- S2SeY2 (space group C2/m, No. 12): DFT (r2SCAN) CBM effective mass 0.48 mₑ
- C11H12FAtN4O3 (space group P1, No. 1): HSE06+D3 CBM effective mass 1.81 mₑ
- C7H4Br2S (space group P2_1/m, No. 11): DFT (LDA) (remark: doubtful) CBM effective mass 1.73 mₑ
- GaLiSTe (space group Cc, No. 9): DFT-PBEsol (remark: doubtful) CBM effective mass 0.27 mₑ